Simulation summary

MoW2O9 (space group P-3m1, #164) by DFT-PBEsol → crystal density 6.118 g/cc, average distance from each atom to its closest neighbor 1.899 angstrom, lattice constant a 5.378 angstrom, lattice parameter c 6.585 angstrom, mean interatomic distance between tungsten and its 6 nearest neighbouring atoms 1.904 angstrom, mean interatomic distance between molybdenum and its 6 nearest neighbouring atoms 1.895 angstrom
sulfur (space group Pbam, #55) by r2SCAN+D3(BJ) → density of states N(E) averaged over approximately EF ± 0.4 eV 0.414 states/eV per atom